DFT results

Compound, Symmetry, Method, Bulk modulus B [GPa]
In2Hf4CN, "P-3m1, #164", DFT (r2SCAN), 146
Zn5Mo, "Cmmm, #65", DFT (r2SCAN), 130
Nb3LaO9, "Cmcm, #63", DFT (r2SCAN), 139
NaTlBi4, Cmcm, r2SCAN+rVV10, 35
Bi4Sb2S9, "C2/c, #15", r2SCAN+rVV10, 25
CuZr2Ge2, "C2/m, #12", DFT (r2SCAN), 141
AuIn24As7Se48, P1, r2SCAN+rVV10, 27
MgHfO3, R3c, DFT (r2SCAN), 172